At the LDA level, the iron silicide Fe₃Si (#221) shows a density of electronic states g(E) within roughly 0.2 eV on either side of the Fermi level of 1.386 states/eV per atom, an average electron speed at the Fermi level of 1.717 10⁵ m/s, a spin polarization near EF of -40.35 % and a max. atomic spin moment ms of 1.717 μB. Experimentally, Fe3Si (D03, Fm-3m) has an ordered moment of 2.3 μB (for Fe, B site, approximate, neutron diffraction).

According to PBEsol, the scandium iridium carbide Sc₃IrC₄ (#71) has a density of electronic states g(E) within roughly 0.2 eV on either side of the Fermi level of 0.328 states/eV per atom.

According to LDA, ordered Ta₀.₅Nb₀.₅C (#166) has a density of electronic states g(E) within roughly 0.2 eV on either side of the Fermi level of 0.363 states/eV per atom.

According to PBEsol, the copper oxide CuO (#131) (-1.2% uniaxial strain parallel to [001]) has a density of electronic states g(E) within roughly 0.2 eV on either side of the Fermi level of 0.545 states/eV per atom and an average electron speed at the Fermi level of 3.052 10⁵ m/s.

According to PBEsol+SOC, RuMo₇ intermetallic (#10) has a density of electronic states g(E) within roughly 0.2 eV on either side of the Fermi level of 0.907 states/eV per atom.

According to PBEsol, a sheet of Fe2PCl (-0.5% uniaxial strain along a shortest lattice vector) (remark: doubtful: the cells may differ in a second way, such as a distortion that only some of them made, so their differences needn't come from the stated change) has a density of electronic states g(E) within roughly 0.2 eV on either side of the Fermi level of 0.753 states/eV per atom, a spin polarization near EF of -8.41 %, a max. atomic spin moment ms of 2.120 μB, an E_strained − E_unstrained of -1.140 meV/atom and a uniaxial stress (tension positive) of 0.935 N/m.

According to PBEsol, beta-NiAl (at 4.5 GPa) has a density of electronic states g(E) within roughly 0.2 eV on either side of the Fermi level of 0.403 states/eV per atom and an average electron speed at the Fermi level of 7.125 10⁵ m/s.

According to PBE+D3(BJ), the lanthanum silicide La₃Si₇ (#65) (at the lattice parameters of La₃Ge₇) has a density of electronic states g(E) within roughly 0.2 eV on either side of the Fermi level of 0.555 states/eV per atom.

At the LDA level, CoPd2Si6 (I4/mmm) (on the lattice of CoNi2Si6) shows a density of electronic states g(E) within roughly 0.2 eV on either side of the Fermi level of 0.112 states/eV per atom.

According to PBEsol, Si₃C (#164) has a density of electronic states g(E) within roughly 0.2 eV on either side of the Fermi level of 0.274 states/eV per atom.

According to r²SCAN, the barium nitride Ba₂N (#166) has a density of electronic states g(E) within roughly 0.2 eV on either side of the Fermi level of 0.555 states/eV per atom and an average electron speed at the Fermi level of 3.012 10⁵ m/s.

According to r²SCAN, ZrTiGe2Si2 (C2) (+3% biaxial strain in the (001) plane) has a density of electronic states g(E) within roughly 0.2 eV on either side of the Fermi level of 0.327 states/eV per atom, an E_strained − E_unstrained of 21.20 meV/atom and a ⟨σ∥⟩ (tension positive) of 6.634 GPa.

According to LDA, Hg₃SiTe (#47) (remark: doubtful) has a density of electronic states g(E) within roughly 0.2 eV on either side of the Fermi level of 0.282 states/eV per atom.

According to SCAN, La₂MgTl intermetallic (#225) has a density of electronic states g(E) within roughly 0.2 eV on either side of the Fermi level of 0.904 states/eV per atom and an average electron speed at the Fermi level of 2.210 10⁵ m/s.

At the PW91 level, the nickel gold germanide Ni₂AuGe (#225) shows a density of electronic states g(E) within roughly 0.2 eV on either side of the Fermi level of 0.591 states/eV per atom and an average electron speed at the Fermi level of 5.775 10⁵ m/s.

At the AM05 level, Ag₃Au₃Sn₂ intermetallic (#6) shows a density of electronic states g(E) within roughly 0.2 eV on either side of the Fermi level of 0.275 states/eV per atom.

According to PBE, MnFe₆Pt₂Pd intermetallic (#99) has a density of electronic states g(E) within roughly 0.2 eV on either side of the Fermi level of 0.850 states/eV per atom, a spin polarization near EF of -12.35 % and a max. atomic spin moment ms of 2.909 μB.

According to r²SCAN, V2O5 (I4/mmm) (at 2.5 GPa) has a density of electronic states g(E) within roughly 0.2 eV on either side of the Fermi level of 0.240 states/eV per atom.

At the r²SCAN level, RuCoNi intermetallic (#107) shows a density of electronic states g(E) within roughly 0.2 eV on either side of the Fermi level of 1.128 states/eV per atom, an average electron speed at the Fermi level of 3.383 10⁵ m/s, a spin polarization near EF of -16.50 % and a max. atomic spin moment ms of 1.785 μB.

At the PBEsol level, K2TaBiO6 (Pm) (on the lattice of K2TaNbO6) (remark: doubtful) shows a density of electronic states g(E) within roughly 0.2 eV on either side of the Fermi level of 0.052 states/eV per atom.

According to PBE, the barium titanium vanadium sulfide Ba₂TiVS₆ (#164) (-2% equibiaxial strain in (0001)) (remark: doubtful) has a density of electronic states g(E) within roughly 0.2 eV on either side of the Fermi level of 0.346 states/eV per atom and a spin polarization near EF of 51.13 %.

According to PBEsol, the zirconium aluminum antimonide Zr₆AlSb (#12) (+2% equibiaxial strain in (001), other strain components zero) has a density of electronic states g(E) within roughly 0.2 eV on either side of the Fermi level of 1.090 states/eV per atom, an E_strained − E_unstrained of 11.38 meV/atom and a ⟨σ∥⟩ (tension positive) of 4.234 GPa.

According to r²SCAN, the tantalum tungsten molybdenum arsenide TaWMoAs₃ (#38) (at the lattice parameters of TaWMoP₃) has a density of electronic states g(E) within roughly 0.2 eV on either side of the Fermi level of 0.417 states/eV per atom.

At the PBEsol level, Cr3Ta3C4 (P-3m1) (at 5 GPa) shows a density of electronic states g(E) within roughly 0.2 eV on either side of the Fermi level of 0.760 states/eV per atom, a spin polarization near EF of 4.25 % and a max. atomic spin moment ms of 0.777 μB.

According to LDA+U, MoVP₂Br₂ (#187) has a density of electronic states g(E) within roughly 0.2 eV on either side of the Fermi level of 1.339 states/eV per atom.

At the r²SCAN level, the titanium carbide Ti₂C (#166) shows a density of electronic states g(E) within roughly 0.2 eV on either side of the Fermi level of 0.633 states/eV per atom and an average electron speed at the Fermi level of 2.990 10⁵ m/s.

According to LDA, the magnesium copper oxide Mg₃CuO₄ (#221) (+1% equibiaxial strain in (001), other strain components zero) has a density of electronic states g(E) within roughly 0.2 eV on either side of the Fermi level of 0.173 states/eV per atom.

At the AM05 level, the copper tin antimonide Cu₃Sn₂Sb₂ (#8) shows a density of electronic states g(E) within roughly 0.2 eV on either side of the Fermi level of 0.372 states/eV per atom.

According to GFN1-xTB (tight binding), SnSi₆C₃ (#8) (sheared by +1.8% between the [100] and [010] axes) has a density of electronic states g(E) within roughly 0.2 eV on either side of the Fermi level of 0.246 states/eV per atom.

According to PBE+rVV10L, Ge₂SbGaTe₅ (#156) (+2% equibiaxial strain in (0001), other strain components zero) (remark: doubtful) has a density of electronic states g(E) within roughly 0.2 eV on either side of the Fermi level of 0.250 states/eV per atom.

According to r2SCAN+rVV10, Ta₂SiS₂ (#166) (-1.5% equibiaxial strain in (0001)) has a density of electronic states g(E) within roughly 0.2 eV on either side of the Fermi level of 0.365 states/eV per atom.

According to r²SCAN, Mo₄PtNi₃ intermetallic (#123) has a density of electronic states g(E) within roughly 0.2 eV on either side of the Fermi level of 0.812 states/eV per atom.